First-principles data

When ruthenium impurity atoms dissolved in niobium(III) nitride (NbN) [P-6m2, No. 187] (rich limits from the elemental reference phases or the onset of spontaneous vacancy formation, neglecting secondary compound phases) is calculated with PBEsol on r²SCAN geometries (remark: not checked against measurements), the Q_int (equilibrium, Nb-rich, from the most stable site) is 8.45 eV and the Q_int (equilibrium, N-rich, from the most stable site) is 11.12 eV.
When copper impurity atoms dissolved in wolfram (W) [Pm-3n, No. 223] is calculated with PBEsol on r²SCAN geometries (remark: the same calculation in r2SCAN missed its lab check), the Q_int (equilibrium, from the most stable site) is 5.30 eV.